In6WO12 (R-3), temperature: 300, mass of: W, mass: 127.6 by Boltzmann equation in r2SCAN, with W's mass set to 127.6 → coherence fraction κC/(κP + κC) at 300 K from r2SCAN BTE calculations with one element's mass modified 20.00 %, 4-phonon to total scattering rate ratio τ_4ph⁻¹/τ_tot⁻¹ for heat-carrying modes with one element's mass rescaled (phonon BTE, r2SCAN, 300 K) 7.0 %, phonon mean free path at 50% cumulative lattice thermal conductivity at 300 K (BTE, r2SCAN, one element's mass changed) 38.2 nm, κL along a at 300 K (BTE, r2SCAN, one element's mass modified) 3.08 W/(m K), b-direction κph at 300 K from the Peierls–Boltzmann equation at the r²SCAN level, with one element assigned a different atomic mass 3.08 W/(m K), lattice thermal conductivity along the c axis at 300 K (BTE, r2SCAN, one element's mass modified) 4.06 W/(m K)
Te5 Y1 (Cmcm) by r2SCAN+D4 → ρ_calc 5.51 g cm⁻³, decomposition energy (negative if stable) 91 meV per atom, electronic DOS g(EF) 0.27 per eV per atom